## ordered PtNiGe0.5Si1.5 (#6), +1.2% uniaxial strain along [001]
PBE results
longest Ni–X distance (X = first-shell neighbor): 2.936 Å
mean transverse strain ε_trans: -0.376 %